Computed values

With r2SCAN, we obtain for LaPtIn (Pnma) a Drude plasma frequency of 2.96 eV, a Fermi velocity vF (rms) of 3.93 ×10⁵ m/s, a figure of merit ρ0λ of 24.0 ×10⁻¹⁶ Ω m², a minimum plasma frequency of 2.34 eV, a maximum plasma energy ħω_p of 3.39 eV and a resistivity–mean free path product along the best axis of 18.8 ×10⁻¹⁶ Ω m².
Calculations on Nb2AgSe4 (P3m1, no. 156) with r2SCAN+rVV10 yield a Drude plasma frequency of 2.34 eV, a Fermi velocity vF (rms) of 2.92 ×10⁵ m/s, a figure of merit ρ0λ of 27.0 ×10⁻¹⁶ Ω m², a minimum plasma frequency of 1.43 eV, a maximum plasma energy ħω_p of 2.68 eV and a resistivity–mean free path product along the best axis of 20.8 ×10⁻¹⁶ Ω m².
Calculations on ThMgSn (I4/mmm) with r2SCAN yield a Drude plasma frequency of 3.37 eV, a Fermi velocity vF (rms) of 5.66 ×10⁵ m/s, a figure of merit ρ0λ of 25.1 ×10⁻¹⁶ Ω m², a minimum plasma frequency of 2.29 eV, a maximum plasma energy ħω_p of 3.79 eV and a resistivity–mean free path product along the best axis of 19.8 ×10⁻¹⁶ Ω m².
With r2SCAN, we obtain for Sr3Pt2Au2Ge4 (Immm) a Drude plasma frequency of 3.87 eV, a Fermi velocity vF (rms) of 5.26 ×10⁵ m/s, a figure of merit ρ0λ of 18.4 ×10⁻¹⁶ Ω m², a minimum plasma frequency of 1.96 eV, a maximum plasma energy ħω_p of 4.60 eV and a resistivity–mean free path product along the best axis of 13.0 ×10⁻¹⁶ Ω m².
Calculations on GaPd4Sr2Sb3 (P-4m2, no. 115) with r2SCAN yield a Drude plasma frequency of 4.66 eV, a Fermi velocity vF (rms) of 5.91 ×10⁵ m/s, a figure of merit ρ0λ of 14.1 ×10⁻¹⁶ Ω m², a minimum plasma frequency of 3.74 eV, a maximum plasma energy ħω_p of 5.06 eV and a resistivity–mean free path product along the best axis of 12.0 ×10⁻¹⁶ Ω m².
With r2SCAN, we obtain for InTi3N (Cmcm, no. 63) a Drude plasma frequency of 3.11 eV, a Fermi velocity vF (rms) of 2.90 ×10⁵ m/s, a figure of merit ρ0λ of 15.4 ×10⁻¹⁶ Ω m², a minimum plasma frequency of 2.27 eV, a maximum plasma energy ħω_p of 4.15 eV and a resistivity–mean free path product along the best axis of 8.68 ×10⁻¹⁶ Ω m².
With r2SCAN, we obtain for La2Mg4NiRu (Amm2) a Drude plasma frequency of 2.69 eV, a Fermi velocity vF (rms) of 3.14 ×10⁵ m/s, a figure of merit ρ0λ of 23.0 ×10⁻¹⁶ Ω m², a minimum plasma frequency of 2.39 eV, a maximum plasma energy ħω_p of 3.09 eV and a resistivity–mean free path product along the best axis of 18.3 ×10⁻¹⁶ Ω m².
Calculations on Sn4Li5Na2 (R-3m, no. 166) with r2SCAN yield a Drude plasma frequency of 2.92 eV, a Fermi velocity vF (rms) of 6.18 ×10⁵ m/s, a figure of merit ρ0λ of 36.6 ×10⁻¹⁶ Ω m², a minimum plasma frequency of 0.75 eV, a maximum plasma energy ħω_p of 3.54 eV and a resistivity–mean free path product along the best axis of 25.0 ×10⁻¹⁶ Ω m².
With r2SCAN+rVV10, we obtain for AuBa2Sb3 (Fmmm, no. 69) a Drude plasma frequency of 2.37 eV, a Fermi velocity vF (rms) of 4.82 ×10⁵ m/s, a figure of merit ρ0λ of 45.7 ×10⁻¹⁶ Ω m², a minimum plasma frequency of 1.35 eV, a maximum plasma energy ħω_p of 3.04 eV and a resistivity–mean free path product along the best axis of 31.7 ×10⁻¹⁶ Ω m².
Calculations on Re2Ce2Si2C (C2/m, no. 12) with r2SCAN yield a Drude plasma frequency of 2.12 eV, a Fermi velocity vF (rms) of 2.15 ×10⁵ m/s, a figure of merit ρ0λ of 29.1 ×10⁻¹⁶ Ω m², a minimum plasma frequency of 1.26 eV, a maximum plasma energy ħω_p of 2.85 eV and a resistivity–mean free path product along the best axis of 19.4 ×10⁻¹⁶ Ω m².
Calculations on Co5IrTe12 (C2/m) with r2SCAN+rVV10 yield a Drude plasma frequency of 3.59 eV, a Fermi velocity vF (rms) of 5.09 ×10⁵ m/s, a figure of merit ρ0λ of 20.5 ×10⁻¹⁶ Ω m², a minimum plasma frequency of 1.74 eV, a maximum plasma energy ħω_p of 4.23 eV and a resistivity–mean free path product along the best axis of 14.6 ×10⁻¹⁶ Ω m².
Calculations on CrMoV2 (P4/mmm, no. 123) with r2SCAN yield a Drude plasma frequency of 5.53 eV, a Fermi velocity vF (rms) of 4.81 ×10⁵ m/s, a figure of merit ρ0λ of 8.18 ×10⁻¹⁶ Ω m², a minimum plasma frequency of 3.94 eV, a maximum plasma energy ħω_p of 6.17 eV and a resistivity–mean free path product along the best axis of 6.54 ×10⁻¹⁶ Ω m².
Calculations on La5Mg4In (P4/mmm) with r2SCAN yield a Drude plasma frequency of 2.58 eV, a Fermi velocity vF (rms) of 2.75 ×10⁵ m/s, a figure of merit ρ0λ of 23.7 ×10⁻¹⁶ Ω m², a minimum plasma frequency of 1.72 eV, a maximum plasma energy ħω_p of 2.92 eV and a resistivity–mean free path product along the best axis of 18.4 ×10⁻¹⁶ Ω m².
With r2SCAN, we obtain for CaPt5As2 (Immm) a Drude plasma frequency of 2.66 eV, a Fermi velocity vF (rms) of 2.95 ×10⁵ m/s, a figure of merit ρ0λ of 23.4 ×10⁻¹⁶ Ω m², a minimum plasma frequency of 2.35 eV, a maximum plasma energy ħω_p of 3.02 eV and a resistivity–mean free path product along the best axis of 19.8 ×10⁻¹⁶ Ω m².
With r2SCAN+rVV10, we obtain for Pd3CaSr2Sb4 (P-4m2, no. 115) a Drude plasma frequency of 3.00 eV, a Fermi velocity vF (rms) of 4.25 ×10⁵ m/s, a figure of merit ρ0λ of 25.1 ×10⁻¹⁶ Ω m², a minimum plasma frequency of 1.68 eV, a maximum plasma energy ħω_p of 3.48 eV and a resistivity–mean free path product along the best axis of 19.3 ×10⁻¹⁶ Ω m².
Calculations on Ni2Sb3As (Pm) with r2SCAN yield a Drude plasma frequency of 4.53 eV, a Fermi velocity vF (rms) of 6.22 ×10⁵ m/s, a figure of merit ρ0λ of 15.8 ×10⁻¹⁶ Ω m², a minimum plasma frequency of 3.95 eV, a maximum plasma energy ħω_p of 5.17 eV and a resistivity–mean free path product along the best axis of 12.9 ×10⁻¹⁶ Ω m².